Simulation summary

Formula & System & Theory & Remark & Conduction-band offset from the electrode Fermi level (P away from the interface) [eV] & Conduction-band offset from the electrode Fermi level (P toward the interface) [eV] & Hole injection barrier at the electrode from which the polarization points away [eV] & p-type SBH (polarization into the interface) [eV] \\
\hline
ferroelectric o-phase (Pca21) Hf$_{0.5}$Zr$_{0.5}$O$_2$ (111) layer between two grounded Ru (0001) contacts & 6 cation planes thick, ordered alloy, hcp Ru strained to fit the film, abrupt single-domain model, polarization counted from cubic fluorite, with 1/4 O removed for each outermost cation at its top interface, polarized toward the top interface & r2SCAN+rVV10 & the same calculation in HSE06 missed its lab check & 1.80 & 1.87 & 2.79 & 2.72 \\
shorted metal-ferroelectric-metal structure of Pca2_1 Hf$_{0.5}$Zr$_{0.5}$O$_2$(001) with Ti-terminated TiN(111) as top and bottom electrodes & 8 cation planes thick, ordered alloy, rock-salt TiN strained to fit the film, abrupt single-domain model, polarization counted from cubic fluorite, with 1/6 O removed for each outermost cation at its top interface, polarized toward the top interface & PBEsol with a finer k-mesh on r2SCAN+rVV10 geometries & the same calculation in HSE06 missed its lab check; a band edge is near the Fermi level in r2SCAN+rVV10, so carriers may spill into the film & 0.69 & 0.27 & 3.33 & 3.74 \\
ferroelectric o-phase (Pca21) Hf$_{0.5}$Zr$_{0.5}$O$_2$ (001) layer between two grounded Mo (110) contacts & 10 cation planes thick, ordered alloy, bcc Mo strained to fit the film, abrupt single-domain model, polarization counted from cubic fluorite & PBEsol on r2SCAN+rVV10 geometries & the same calculation in HSE06 missed its lab check & 1.40 & 1.21 & 2.64 & 2.82 \\
a shorted capacitor of polar (Pca21) Hf0.5Zr0.5O2 (001) between W(110) electrodes & 8 cation planes thick, ordered alloy, bcc W strained to fit the film, single domain, polarization counted from cubic fluorite, with Si in place of all the outermost cations at its top interface, polarized toward the top interface & HSE06 band edges on the r2SCAN+rVV10 line-up & this method missed its lab check & 1.95 & 1.65 & 3.83 & 4.12 \\